Simulation summary

HISS gives orthorhombic C5H5BrClN in Pca21 (at p = 2 GPa) an electron effective mass m* of 2.30 m0.

AM05 gives tetragonal Na2CdGeS4 in I-42m an enthalpy of formation of -0.70 eV per atom.

PBEsol gives tetragonal cerium oxyfluoride in P4/nmm a mean atomic volume of 12.9 Å^3/atom.

HISS+SOC gives orthorhombic TaV2Ni6Mg3 in Cmmm a density of states N(E) averaged over approximately EF ± 0.4 eV of 0.381 states/eV per atom.

PET-OMat-S (machine-learned potential) predicts that rhombohedral In4Al3NP6 in R3m has a shear modulus (VRH average) of 37.56 GPa, a Hill-averaged Young's modulus of 96.07 GPa, an elastic stiffness coefficient c11 of 126.8 GPa, an elastic stiffness coefficient c12 of 46.42 GPa, an elastic stiffness coefficient c13 of 39.58 GPa and an elastic stiffness coefficient c33 of 147.9 GPa.

r2SCAN gives orthorhombic Zr3Rh2PdAlIn2 in Amm2 ((001) in-plane biaxial strain of -2%) a distance from aluminum to the furthest atom in its first coordination sphere of 3.082 angstrom and an εzz (z normal to the (001) plane) of 2.051 %.

HSE06 gives trigonal K2CaMnV2O8 in P-3m1 an enthalpy of formation of -2.48 eV per atom.

rSCAN predicts that rhombohedral cadmium metagermanate in R-3c (at p = 10 GPa) has a computed band gap of 2.21 eV.